| formula | symmetry | case | method | remark | A_iso(⁶⁹Ga) [MHz] | ⁶⁹Ga anisotropic hyperfine parameter b (A∥ = a + 2b) [MHz] |
|---|---|---|---|---|---|---|
| wurtzite GaN | P63mc | Cd on Ga's site next to Sc on Ga's site, charge 0, spin 1/2, about Cs symmetry, nucleus: Ga with 4 N at 1.93 to 1.95 Å, 1.95 Å from the atom with the most spin | r²SCAN on HSE06 geometries | the isotropic part lacks core polarization; in a test radical the isotropic part was over 25% off the all-electron value | -76.3 | 1.46 |